DFT results

- V2In [I4/mmm], +3% uniaxial strain along [001], other dimensions held: DFT-PBEsol electron-phonon resistivity at 300 K 17.4 μΩ·cm
- Al₃GaN₃P [Cm]: PET-MAD-S 1.6 (machine-learned potential) formation energy -0.94 eV/atom